DFT results

HSE06//r2SCAN+rVV10 run on Cl/Si(111), coverage 7.8 Cl nm⁻², adsorbed on the clean 2×2 adatom/rest-atom reconstruction, removal of one surface atom as SiCl(g), in-plane supercell area: 1.53 nm2 (remark: not checked against measurements; a rebuilt layer, which a real surface needn't reach; an upper bound) finished: ΔE_removal at the most favorable site found, with any ligands drawn from the surface = 4.07 eV
rev-vdW-DF2//r2SCAN+rVV10 run on H-covered ZrN(100) at a coverage of 28.6 H atoms/nm², starting from the clean surface, removal of one surface atom as Zr(g), in-plane supercell area: 0.84 nm2 (remark: not checked against measurements; a rebuilt layer, which a real surface needn't reach; an upper bound) finished: ΔE_removal at the most favorable site found, with any ligands drawn from the surface = 10.34 eV
RPBE//r2SCAN+rVV10 run on I-covered Ru(10-10) at a coverage of 4.4 I atoms/nm², starting from the clean surface, removal of one surface atom as RuI4(g), in-plane supercell area: 0.92 nm2 (remark: not checked against measurements; an upper bound; r2SCAN+rVV10's magnetism here may be an artefact) finished: ΔE_removal at the most favorable site found, with any ligands drawn from the surface = 8.86 eV
r2SCAN+rVV10 run on S-covered W(110) at a coverage of 3.5 S atoms/nm², starting from the clean surface, removal of one surface atom as W(g), in-plane supercell area: 0.85 nm2 (remark: not checked against measurements; an upper bound) finished: ΔE_removal at the most favorable site found, with any ligands drawn from the surface = 9.84 eV
rev-vdW-DF2//r2SCAN+rVV10 run on O-covered Ta(110) at a coverage of 6.5 O atoms/nm², starting from the clean surface, removal of one surface atom as Ta(g), in-plane supercell area: 0.92 nm2 (remark: not checked against measurements; an upper bound) finished: ΔE_removal at the most favorable site found, with any ligands drawn from the surface = 8.77 eV
RPBE//r2SCAN+rVV10 run on GaN(10-10) (initially clean) + 4.1 HBr(ads) per nm², removal of one surface atom as NH3(g), in-plane supercell area: 0.99 nm2 (remark: not checked against measurements; an upper bound) finished: ΔE_removal at the most favorable site found, with any ligands drawn from the surface = 4.65 eV
r2SCAN+rVV10 run on Br-covered Rh(111) at a coverage of 16.1 Br atoms/nm², starting from the clean surface, removal of one surface atom as RhBr2(g), in-plane supercell area: 0.75 nm2 (remark: not checked against measurements; a rebuilt layer, which a real surface needn't reach; an upper bound; r2SCAN+rVV10's magnetism here may be an artefact) finished: ΔE_removal at the most favorable site found, with any ligands drawn from the surface = 3.45 eV
rev-vdW-DF2//r2SCAN+rVV10 run on originally adsorbate-free amorphous Al2O3 following an uptake of 2.7 HBr per nm², removal of one surface atom as H2O(g), in-plane supercell area: 1.11 nm2 (remark: not checked against measurements; a rebuilt layer, which a real surface needn't reach; an upper bound; one patch of a glass that a learned potential made) finished: ΔE_removal at the most favorable site found, with any ligands drawn from the surface = 2.21 eV
r2SCAN+rVV10 run on initially clean bixbyite Y2O3(111) after adsorption of 4.6 HBr/nm², removal of one surface atom as YBr3(g), in-plane supercell area: 1.94 nm2 (remark: not checked against measurements; a rebuilt layer, which a real surface needn't reach; an upper bound) finished: ΔE_removal at the most favorable site found, with any ligands drawn from the surface = 6.84 eV
RPBE//r2SCAN+rVV10 run on rearranged form of bare C54-TiSi2(001), after adsorbing 7.7 F per nm², removal of one surface atom as SiF4(g), 1.57 nm² cell (remark: not checked against measurements; a rebuilt layer, which a real surface needn't reach; an upper bound) finished: ΔE_removal at the most favorable site found, with any ligands drawn from the surface = -0.39 eV
RPBE//r2SCAN+rVV10 run on clean Au(111) slab, removal of one surface atom as Au(g), in-plane supercell area: 0.87 nm2 (remark: not checked against measurements; an upper bound) finished: ΔE_removal at the most favorable site found, with any ligands drawn from the surface = 3.02 eV
rev-vdW-DF2//r2SCAN+rVV10 run on hexagonal 4H-SiC(11-20), initially bare, with Cl adsorbed at 18.6 per nm², removal of one surface atom as SiCl3(g), in-plane supercell area: 1.07 nm2 (remark: not checked against measurements; a rebuilt layer, which a real surface needn't reach; an upper bound) finished: ΔE_removal at the most favorable site found, with any ligands drawn from the surface = 0.84 eV
r2SCAN+rVV10 run on F-substituted TiO2-terminated tetragonal SrTiO3(001), initially bare, with 9.9 O per nm² each swapped for 2 F, removal of one surface atom as TiF4(g), in-plane supercell area: 1.21 nm2 (remark: not checked against measurements; a rebuilt layer, which a real surface needn't reach; an upper bound; the slab may be too thin) finished: ΔE_removal at the most favorable site found, with any ligands drawn from the surface = 3.70 eV
r2SCAN+rVV10 run on Ge(110), H-capped at every top Ge atom, with Br in place of 4.4 H per nm², removal of one surface atom as GeBr(g), in-plane supercell area: 1.36 nm2 (remark: not checked against measurements; an upper bound) finished: ΔE_removal at the most favorable site found, with any ligands drawn from the surface = 4.46 eV
r2SCAN+rVV10 run on O-covered InP(110) at a coverage of 24.5 O atoms/nm², starting from the clean surface, removal of one surface atom as InO(g), in-plane supercell area: 1.47 nm2 (remark: not checked against measurements; a rebuilt layer, which a real surface needn't reach; an upper bound) finished: ΔE_removal at the most favorable site found, with any ligands drawn from the surface = 6.08 eV
rev-vdW-DF2//r2SCAN+rVV10 run on O-precovered Ir(111)-(2×2) (¼ ML, fcc hollows) after F uptake of 15.7 per nm², removal of one surface atom as IrF3(g), in-plane supercell area: 1.02 nm2 (remark: not checked against measurements; a rebuilt layer, which a real surface needn't reach; an upper bound) finished: ΔE_removal at the most favorable site found, with any ligands drawn from the surface = 3.82 eV